DFT results

Task: estimate the r2SCAN result for VMnB3 in Cmcm.
Answer: net magnetic moment μ 0.00 μB per atom

Task: estimate the r²SCAN+rVV10 result for Ti2Ni2Sn in P42/mnm.
Answer: net magnetic moment μ 0.00 μB per atom

Q: What does HSE06 give for kesterite Ag2ZnGeS4?
A: The net magnetic moment μ is 0.00 μB per atom.

Task: estimate the r²SCAN+rVV10 result for Zn4TlP3 in R-3m.
Answer: net magnetic moment μ 0.00 μB per atom